First-principles data

Ge(H3SiO4)(OH)4⁻ (aq), trigonal bipyramidal, singlet, ligand bound by 1 O, protonated at O ×3; ligand, in any protonation state: silicate; B3LYP-D4/C-PCM with no outer waters; Ge–O(ligand) bond length: 1.898 angstrom; shortest Ge–OH bond length: 1.816 angstrom; max. germanium–hydroxide bond length r(Ge–OH): 1.887 angstrom